Computed values

Crystal  Space group  Case  Functional  Remark  Result  experimental value
TiIrRhIn  I-4m2  -  hybrid DFT (HSE06)  -  lowest zone-center optical phonon frequency (negative if imaginary) 140.4 cm⁻¹  -
magnesium tantalum aluminum boride (Mg2TaAlB8)  #191  -  SevenNet-l3i5 (machine-learned potential)  without LO-TO splitting  highest phonon wavenumber at q = 0 (without LO–TO splitting) 849 cm⁻¹  -
Ti6Ga2C  P4/mmm  -  DFT (PBEsol)  -  compression modulus 142 GPa  -
BaFe2PAs  I4mm  +1.5% uniaxial strain along [100]  r2SCAN+rVV10  -  mean density of states in a window of roughly ±0.2 eV centred on E_F 0.544 states/eV per atom; strain-induced change in total energy 1.855 meV per atom; σ (uniaxial, tension positive) 2.200 GPa  -
Fe2Co3Sn intermetallic  #164  -  hybrid DFT (HSE06)  -  volume 12.9 Å3/atom  -
Heusler MnRh2Sn  #225  -  SevenNet-0 (machine-learned potential)  without LO-TO splitting  highest phonon wavenumber at q = 0 (without LO–TO splitting) 171 cm⁻¹  -
GaBAs2  #160  at 7.5 GPa  AM05  doubtful: the gap is so narrow that the bands may be crossed or inverted  theoretical band gap 0.08 eV  -
scandium aluminum tantalum oxide (ScAlTa2O8)  #65  -  r2SCAN+rVV10  doubtful  electron effective mass 1.08 m_0  -
ordered NbGe0.25Sn0.75  #215  -  TM  -  enthalpy of formation 1.32 eV/atom  -
chalcostibite CuSbS2  -  -  hybrid DFT (HSE06)  -  maximum distance from S to its first-shell neighbors 2.426 Å  -
fergusonite LaNbO4  #15  -1.2% biaxial strain in the (001) plane  DFT (r2SCAN)  -  lowest zone-center optical phonon frequency (negative if imaginary) 111.6 cm⁻¹; relative permittivity ε_r (electronic contribution, averaged over directions) 4.473; orientationally averaged refractive index in the long-wavelength limit 2.115  unstrained LaNbO4 (fergusonite, C2/c): refractive index 2.094 (single crystal, middle principal value)
TaTiGe2Si2  #38  -  r2SCAN+SOC  -  volume 15.2 Å3/atom  -